DFT results

- diamond-cubic Ge (Fd-3m), neutral vacancy, pure-element reservoirs, 32-atom supercell: PBE (remark: doubtful) defect formation energy 2.6 eV [observed: Ge (Fd-3m): vacancy formation energy = 2 eV (from quenched-in acceptor attributed to vacancy, quenching)]